| Crystal | System | Functional | Remark | ¹⁷O QCC (C_Q) [MHz] | Asymmetry η_Q of the quadrupole coupling tensor |
|---|---|---|---|---|---|
| amorphous InGaZnO4 of low density (4.75 g/cm³) | O atom (bonded to 1 In, 1 Ga and 1 Zn; 2.87 Å from the defect) at an O vacancy holding two H (charge 0; as two H on metals; the missing O was bonded to 2 In and 1 Ga; nearest metals Ga at 1.9 Å, In at 2.3 Å, In at 2.3 Å, In at 3.5 Å and Zn at 4.0 Å) | r²SCAN | such values missed their lab check; a learned potential made the glass; the sign means little, as η is near 1 | -4.75 | 0.96 |
| amorphous mixed oxide of indium, gallium and zinc in the atomic proportions 10:1:1 | O atom (bonded to 4 In at 2.10 to 2.37 Å), pristine, quenched model 1 | r²SCAN | such values missed their lab check; a learned potential made the glass | 1.34 | 0.79 |
| amorphous mixed oxide of indium, gallium and zinc in the atomic proportions 3:1:1 | O atom (bonded to 3 In at 2.12 to 2.15 Å), pristine, quenched model 3 | r²SCAN | such values missed their lab check; a learned potential made the glass | 4.65 | 0.31 |
| amorphous In-Ga-Zn oxide (In:Ga:Zn = 1:3:2) | O atom (bonded to 2 Ga and 1 Zn; 2.96 Å from the defect) at interstitial H (charge +1; as a hydroxyl; nearest metals Ga at 2.5 Å, Ga at 2.6 Å, In at 2.9 Å, In at 3.3 Å and Zn at 3.5 Å) | r²SCAN | such values missed their lab check; a learned potential made the glass; the sign means little, as η is near 1 | 4.90 | 0.92 |